Computed values

When interstitial Se in Ca₃MgO₄ (Cmmm) is calculated with the study of a defect (r2SCAN, against HSE06's band edges), the interstitial's formation energy in mid-gap, from its element is 3.64 eV.
When interstitial Mg in ZnO is calculated with the study of a defect (r2SCAN, against HSE06's band edges), the interstitial's formation energy in mid-gap, from its element is -1.94 eV.